| Formula | Symmetry | System | Method | Remark | Result |
|---|---|---|---|---|---|
| 4H-silicon carbide | - | B_{C}-Hᵢ complex, 4H polytype, 0 charge state, C site with 4 Si neighbors at 1.89 Å | r²SCAN | such values missed their lab check | C 1s ΔBE (initial state, defective minus perfect crystal, 4-atom average at 2.7 Å from the defect center) 0.05 eV; C 1s ΔBE (initial state, defective minus perfect crystal, 2-atom average at 3.2 Å from the defect center) -0.07 eV; C 1s ΔBE (initial state, defective minus perfect crystal, 3-atom average at 3.5 Å from the defect center) -0.03 eV; initial-state C 1s BE shift vs. pristine bulk (one atom, 3.6 Å from defect center) -0.02 eV |
| C | Fd-3m | S on C's site next to interstitial H, charge +1 | r²SCAN | such values missed their lab check | C 1s ΔBE (initial state, defective minus perfect crystal, 3-atom average at 1.7 Å from the defect center) 1.21 eV; C 1s ΔBE (initial state, defective minus perfect crystal, 3-atom average at 2.0 Å from the defect center) 1.14 eV; C 1s ΔBE (initial state, defective minus perfect crystal, 3-atom average at 2.3 Å from the defect center) 0.96 eV; initial-state C 1s BE shift vs. pristine bulk (one atom, 2.4 Å from defect center) 0.79 eV; C 1s ΔBE (initial state, defective minus perfect crystal, 4-atom average at 2.7 Å from the defect center) 1.02 eV |